{"compound": "ScGaAlInO6", "space_group": "R3", "system": "Zr incorporated on the Sc sublattice (ZrSc), 1 out of 4", "method": "r2SCAN meta-GGA", "remark": "doubtful", "ΔE_sub [eV]": 2.12}
{"compound": "Li2AuAlAs2", "space_group": "R3m", "system": "Cd incorporated on the Li sublattice (CdLi) (10-fold site), with 25% cadmium", "method": "DFT (PBEsol)", "electronic DOS in a window of about ±0.4 eV centered on the Fermi energy [states/eV per atom]": 0.243}
{"compound": "Bi2S3 (bismuth trisulfide)", "system": "free-standing 2D crystal", "method": "LAK", "conduction band minimum below the vacuum level [eV]": 5.16}
{"compound": "FeCo4", "space_group": "I4/mmm", "system": "neutral Co vacancy defect (VCo) (next to 8 Co and 4 Fe), supercell size: 25 atoms, chemical potential limit: Co-rich", "method": "DFT (PBE)", "formation energy [eV]": 1.85}
{"compound": "rhombohedral LN", "space_group": "R3c", "system": "(11-20) surface plane, 7.7 Å thin film", "measured": "bulk LiNbO3 (R3c): smallest direct gap = 3.8 eV (single crystal, optical absorption)", "method": "HSE06@PBE", "theoretical smallest direct gap [eV]": 4.798}
{"compound": "YB6 (yttrium hexaboride)", "space_group": "Pm-3m", "system": "(111) surface plane, 11.8 Å thin film", "method": "DFT (PBE)", "electronic DOS in a window of about ±0.2 eV centered on the Fermi energy [states/eV per atom]": 0.104}
{"compound": "Ba2TiSnO6", "space_group": "Fm-3m", "method": "DFT-LDA", "ε∞ (isotropic average)": 5.274}
{"compound": "TiP-type zirconium monoarsenide", "space_group": "P63/mmc", "system": "(11-20) surface plane, 7.6 Å thin film", "method": "r2SCAN meta-GGA", "vacuum work function [eV]": 4.02}